First-principles data

| formula | symmetry | theory | result |
|---|---|---|---|
| BaNb3S6 | P63/mcm | r2SCAN | mean Bader basin volume V_Bader of Ba 30.1 Å^3; mean Bader basin volume V_Bader of Nb 13.2 Å^3; mean Bader basin volume V_Bader of S 26.0 Å^3 |
| rhombohedral CsLiTlSb (cesium lithium thallium antimonide) | R3m, no. 160 | r2SCAN+rVV10 | mean Bader basin volume V_Bader of Cs 42.9 Å^3; mean Bader basin volume V_Bader of Li 4.3 Å^3; mean Bader basin volume V_Bader of Tl 39.8 Å^3; mean Bader basin volume V_Bader of Sb 53.4 Å^3 |
| monoclinic YSiF7 | P2_1, no. 4 | r2SCAN | mean Bader basin volume V_Bader of Y 11.8 Å^3; mean Bader basin volume V_Bader of Si 2.3 Å^3; mean Bader basin volume V_Bader of F 13.5 Å^3 |
| In5Sn2 | C2/m | r2SCAN | mean Bader basin volume V_Bader of In 26.1 Å^3; mean Bader basin volume V_Bader of Sn 29.0 Å^3 |
| tetragonal Sr-Zn-Al compound SrZnAl3 | I4mm, no. 107 | r2SCAN | mean Bader basin volume V_Bader of Sr 19.1 Å^3; mean Bader basin volume V_Bader of Zn 26.0 Å^3; mean Bader basin volume V_Bader of Al 20.0 Å^3 |
| orthorhombic EuAtCl | Pnma, no. 62 | r2SCAN+rVV10 | mean Bader basin volume V_Bader of Eu 21.2 Å^3; mean Bader basin volume V_Bader of At 44.8 Å^3; mean Bader basin volume V_Bader of Cl 27.5 Å^3 |
| orthorhombic Ir2NbSi (iridium niobium silicide) | Cmcm, no. 63 | r2SCAN | mean Bader basin volume V_Bader of Ir 18.9 Å^3; mean Bader basin volume V_Bader of Nb 12.7 Å^3; mean Bader basin volume V_Bader of Si 8.6 Å^3 |
| monoclinic Ca3Ga2Si4 (calcium gallium silicide) | C2/m, no. 12 | r2SCAN | mean Bader basin volume V_Bader of Ca 14.3 Å^3; mean Bader basin volume V_Bader of Ga 22.7 Å^3; mean Bader basin volume V_Bader of Si 25.1 Å^3 |
| monoclinic K2Bi2SnS6 (potassium bismuth tin sulfide) | C2/m, no. 12 | r2SCAN+rVV10 | mean Bader basin volume V_Bader of K 21.9 Å^3; mean Bader basin volume V_Bader of Bi 22.1 Å^3; mean Bader basin volume V_Bader of Sn 14.7 Å^3; mean Bader basin volume V_Bader of S 32.3 Å^3 |
| tetragonal Rb3NaF4 (rubidium sodium fluoride) | I4/mmm, no. 139 | r2SCAN | mean Bader basin volume V_Bader of Rb 25.5 Å^3; mean Bader basin volume V_Bader of Na 10.0 Å^3; mean Bader basin volume V_Bader of F 18.8 Å^3 |
| Ca3PtAl3 | C2/m | r2SCAN | mean Bader basin volume V_Bader of Ca 15.8 Å^3; mean Bader basin volume V_Bader of Pt 40.3 Å^3; mean Bader basin volume V_Bader of Al 28.7 Å^3 |
| ScWSi | Pnma | r2SCAN | mean Bader basin volume V_Bader of Sc 10.8 Å^3; mean Bader basin volume V_Bader of W 20.1 Å^3; mean Bader basin volume V_Bader of Si 19.6 Å^3 |
| monoclinic Li2Mn(CO3)(PO4) | P2_1/m, no. 11 | r2SCAN+U | mean Bader basin volume V_Bader of Li 3.5 Å^3; mean Bader basin volume V_Bader of Mn 8.1 Å^3; mean Bader basin volume V_Bader of C 3.4 Å^3; mean Bader basin volume V_Bader of P 2.7 Å^3; mean Bader basin volume V_Bader of O 15.7 Å^3 |
| tetragonal HfTiN2 (hafnium titanium nitride) | P4/mmm, no. 123 | r2SCAN | mean Bader basin volume V_Bader of Hf 10.4 Å^3; mean Bader basin volume V_Bader of Ti 8.5 Å^3; mean Bader basin volume V_Bader of N 11.9 Å^3 |
| BaCa2ZnF8 | P-1 | r2SCAN | mean Bader basin volume V_Bader of Ba 23.6 Å^3; mean Bader basin volume V_Bader of Ca 12.1 Å^3; mean Bader basin volume V_Bader of Zn 9.8 Å^3; mean Bader basin volume V_Bader of F 15.1 Å^3 |
| tetragonal Bi2CrO6 (bismuth chromium oxide) | P4_2/mnm, no. 136 | r2SCAN | mean Bader basin volume V_Bader of Bi 14.2 Å^3; mean Bader basin volume V_Bader of Cr 7.7 Å^3; mean Bader basin volume V_Bader of O 13.3 Å^3 |
| monoclinic NbCoP (niobium cobalt phosphide) | P2_1/m, no. 11 | r2SCAN | mean Bader basin volume V_Bader of Nb 12.6 Å^3; mean Bader basin volume V_Bader of Co 10.7 Å^3; mean Bader basin volume V_Bader of P 14.7 Å^3 |
| monoclinic Ca2EuSbO6 | Pc, no. 7 | r2SCAN | mean Bader basin volume V_Bader of Ca 11.6 Å^3; mean Bader basin volume V_Bader of Eu 15.4 Å^3; mean Bader basin volume V_Bader of Sb 8.8 Å^3; mean Bader basin volume V_Bader of O 14.2 Å^3 |
| CaAg2F12 | P-4m2 | r2SCAN+rVV10 | mean Bader basin volume V_Bader of Ag 9.9 Å^3; mean Bader basin volume V_Bader of Ca 12.1 Å^3; mean Bader basin volume V_Bader of F 14.4 Å^3 |
| tetragonal Zr2TiInO (zirconium titanium indium oxide) | P4/mmm, no. 123 | r2SCAN | mean Bader basin volume V_Bader of Zr 17.0 Å^3; mean Bader basin volume V_Bader of Ti 13.8 Å^3; mean Bader basin volume V_Bader of In 27.2 Å^3; mean Bader basin volume V_Bader of O 10.2 Å^3 |
| orthorhombic MgInTiS4 (magnesium indium titanium sulfide) | Imma, no. 74 | r2SCAN | mean Bader basin volume V_Bader of Mg 6.6 Å^3; mean Bader basin volume V_Bader of In 14.9 Å^3; mean Bader basin volume V_Bader of Ti 10.0 Å^3; mean Bader basin volume V_Bader of S 29.4 Å^3 |
| rhombohedral HgCdTeSe | R3m, no. 160 | r2SCAN+rVV10 | mean Bader basin volume V_Bader of Hg 28.3 Å^3; mean Bader basin volume V_Bader of Cd 23.6 Å^3; mean Bader basin volume V_Bader of Te 39.1 Å^3; mean Bader basin volume V_Bader of Se 35.1 Å^3 |
| cubic Ta-Rh-Au compound Ta6RhAu | Pm-3, no. 200 | r2SCAN | mean Bader basin volume V_Bader of Ta 16.0 Å^3; mean Bader basin volume V_Bader of Rh 20.6 Å^3; mean Bader basin volume V_Bader of Au 22.0 Å^3 |
| orthorhombic Ca3Ir2Si3 (calcium iridium silicide) | Cmcm, no. 63 | r2SCAN | mean Bader basin volume V_Bader of Ca 14.0 Å^3; mean Bader basin volume V_Bader of Ir 29.4 Å^3; mean Bader basin volume V_Bader of Si 21.3 Å^3 |